Computed values

- hexagonal MoSeS in P63mc: HSE06+D3 volume per atom 17.8 Å3/atom
- trigonal SnB2O3F2 in P31m: r²SCAN volume per atom 10.5 Å3/atom